[LDA] Mg3Hf3Zr in P63/m, neutral Hf vacancy, 28-atom cell: density of states N(E) averaged over approximately EF ± 0.4 eV = 0.908 states/eV per atom
[MS0] ordered W0.5Mo4.5Ge3 in No. 5, substitutional Pb on the Mo site (6-fold site), 1 in 18: density of states N(E) averaged over approximately EF ± 0.4 eV = 0.717 states/eV per atom